DFT results

When TaNb2Ge6 [C222] is calculated with PET-OMAD-S (machine-learned potential), the bulk modulus is 150 GPa.
When ZrW₂MoN₂ [P4mm] is calculated with PET-MAD-S 1.6 (machine-learned potential), the formation energy is -0.2 eV/atom.
We ran DFT (LDA) on a neutral Sc-on-Ni antisite defect in Sc₄Ru₂NiGa [R-3m] (32-atom cell, from the pure elements) (remark: doubtful: it includes the strain energy of another functional's geometry) and found that its formation energy is 1.2 eV.
When a sheet of Sc2S3 [P-3m1] (3 layers) is calculated with r²SCAN+D3(BJ), the mean electron effective mass is 0.81 m_e.
When a neutral vacancy on the Ta sublattice in Ta₂MoCo₉ [P-3m1] (36-atom cell, from the pure elements) is calculated with r²SCAN+rVV10, the formation energy is 4.5 eV.
When the (110) face of B1 NpTe (8.6 Å film) is calculated with DFT (r2SCAN) (remark: doubtful), the net magnetic moment is 2.3 μB/atom.
When a neutral Fe-on-Co antisite (11-fold site) in Fe2Co3Pt [P-3m1] (36-atom cell) is calculated with DFT (r2SCAN), the density of states within about 0.4 eV of the Fermi level is 0.666 states/eV per atom, the spin polarisation near the Fermi level is -60.53 %, the net spin moment of the cell is 72.75 μB and the largest spin moment on one atom is 3.083 μB.
We ran rVV10 on ordered W₀.₅Mo₀.₅SSe [C2/m] and found that its volume is 20 Å³/atom.
When the (010) face of InBi [Pmmn] (8.5 Å film) is calculated with DFT (LDA), the density of states within about 0.2 eV of the Fermi level is 0.679 states/eV per atom.
Experiment gives undoped Mg2SiO4 (forsterite, Pnma) a band gap of 8.4 eV (single crystal). We ran hybrid DFT (HSE06) on substitutional Rh on the Mg site (site 1 of 2) in Mg₂SiO₄ [P-3m1] (1 in 12) (remark: doubtful) and found that its theoretical widest gap near the Fermi level is 2.375 eV.
We ran DFT (r2SCAN) on the (11-20) face of CaZnGe [P6₃/mmc] (6.4 Å film) and found that its surface energy is 1.2 J/m2.
When substitutional Y on the Zr site (12-fold site) in Zr₅Te₄ [I4/m] (1 in 15) is calculated with DFT (r2SCAN), the density of states within about 0.4 eV of the Fermi level is 0.691 states/eV per atom.
When ZrMoWO₈ [Cc] is calculated with DFT (LDA) (remark: doubtful: it includes the strain energy of another functional's geometry), the formation energy is -2.8 eV/atom.
We ran DFT-PBEsol on substitutional Bi on the Cr site in Fr₂CrSe₂ [Ibam] (1 in 6) and found that its density of states within about 0.4 eV of the Fermi level is 0.417 states/eV per atom, its net spin moment of the cell is 21 μB and its largest spin moment on one atom is 3.686 μB.
We ran hybrid DFT (HSE06) on a (100) thin film of PdAuSn₆Sb₂ (about 12 Å thick (on the ordered crystal's own axes), with In for the outermost Sn) (remark: doubtful: the cells may differ in a second way, such as a distortion that only some of them made, so their differences needn't come from the stated change) and found that its work function is 4.1 eV.
We ran MEAM (force field) on the (10-10) face of MnNi₅ [P-62m] (11.1 Å film) and found that its surface energy is 1.9 J/m2.
In experiments on undoped As2S3 (orpiment, P21/c), the band gap is 2.6 eV (approximate). We ran r²SCAN+D3(BJ) on substitutional Br on the S site (site 1 of 3) in orpiment (As₂S₃) (4.17% Br) and found that its theoretical widest gap near the Fermi level is 1.306 eV and its theoretical gap between filled and empty levels is 0.000 eV.
When substitutional Ag on the Cu site in LaNi₄Cu [P-6m2] (1 in 6) is calculated with r²SCAN+rVV10, the density of states within about 0.4 eV of the Fermi level is 0.778 states/eV per atom, the spin polarisation near the Fermi level is -44.02 %, the net spin moment of the cell is 6.473 μB and the largest spin moment on one atom is 0.362 μB.
We ran DFT-PBEsol on Ca₂Mg₂Cu [R-3m] and found that its density of states within about 0.2 eV of the Fermi level is 0.572 states/eV per atom, its shear modulus (Hill average) is 18.52 GPa, its Young's modulus (Hill average) is 46.84 GPa, its elastic constant C11 is 70.28 GPa, its elastic constant C12 is 21.69 GPa and its elastic constant C13 is 12.54 GPa.
When the (100) face of ordered In₀.₆Ga₀.₄As₀.₂Sb₀.₈ [Imm2] (8.9 Å film) is calculated with DFT-PBEsol, the theoretical band gap is 0.5 eV.
We ran DFT (r2SCAN) on the (110) face of Fe₄Ge [I4/m] (8.7 Å film) and found that its work function is 4.2 eV.
We ran r²SCAN+rVV10+SOC on substitutional Y on the Sc site (next to 1 Fe, 6 Sc and 7 Zn) in Sc₆FeZn₅ [C2/m] (1 in 12) and found that its density of states within about 0.4 eV of the Fermi level is 0.614 states/eV per atom.
We ran SevenNet-l3i5 (machine-learned potential) on substitutional Ag on the Si site in Co₃Si [P6₃/mmc] (1 in 6) and found that its substitution energy is 3.3 eV.
When a neutral vacancy on the Al sublattice (site 2 of 2) in ordered Ga₀.₇₅Al₀.₂₅P₀.₆₂₅Sb₀.₃₇₅ [R3m] (48-atom cell, from the pure elements) is calculated with DFT (r2SCAN), the formation energy is 1.9 eV.